Simulation summary

[PBEsol] rhombohedral Cd₂SeTe [R3m]: computed band gap E_g = 0.17 eV